compound	system	functional	remark	electric quadrupole coupling constant C_Q of the O-17 nucleus [MHz]
amorphous InGaZnO4	O atom (bonded to 1 Ga and 2 Zn; 3.97 Å from the defect) at an O vacancy (charge 0; the missing O was bonded to 1 In, 1 Ga and 1 Zn; nearest metals Zn at 1.6 Å, Ga at 1.9 Å, In at 1.9 Å, Ga at 2.6 Å and Ga at 3.0 Å)	LAK on r²SCAN geometries	such values missed their lab check; a learned potential made the glass	3.67